Calculated properties

With revTPSS, we obtain for AgCuBi2O2S2 (P-4m2) a median optical transition energy of 4.123 eV.
With r2SCAN, we obtain for Zr2PtPdGa2 (P-6m2) a density of states within about 0.2 eV of the Fermi energy of 0.530 states/eV per atom.
With HSE06+D3(BJ), we obtain for AuAgBr5 (C2/m) (biaxial ε∥ = +1.6%, (100) plane) a calculated energy band gap of 0.00 eV.
Calculations on ordered AlP0.6As0.4 (C2) with r2SCAN yield a longitudinal wave velocity of the polycrystalline aggregate of 7.175 km s⁻¹, a vt (polycrystal) of 4.104 km s⁻¹ and a θD from elastic constants of 489.1 K.